Simulation summary

| compound | case | method | remark | result |
|---|---|---|---|---|
| (0001)-oriented β-Si3N4 whose surface, originally holding 6.0 F and 6.0 NH per nm², has lost 1.3 N/nm² and gained 3 F for every N lost | 1.50 nm² supercell | r2SCAN+rVV10 | a rebuilt layer, which a real surface needn't reach; from a provisional projection | mean ICOHP of the intact back bonds to N before the modification (surface Si bonded to 1 F of the added atoms) -8.29 eV; mean ICOHP of the intact back bonds to N after the modification (surface Si bonded to 1 F of the added atoms) -8.52 eV |
| initially bare AlN(10-10), after adsorbing 3.2 HCl per nm² | 0.93 nm² cell | r2SCAN+rVV10 | from a provisional projection | mean ICOHP of the intact back bonds to N before the modification (surface Al bonded to 1 Cl of the added atoms) -6.41 eV; mean ICOHP of the intact back bonds to N after the modification (surface Al bonded to 1 Cl of the added atoms) -5.37 eV |